A (11-20) slab of Ga2BP3 [P3m1] (3.6 Å film) was studied in HSE06, where its mean distance to the nearest neighbour equals 2.079 Å, its distance between the film's outermost nuclei equals 2.531 Å and its shortest distance between two atoms equals 1.857 Å.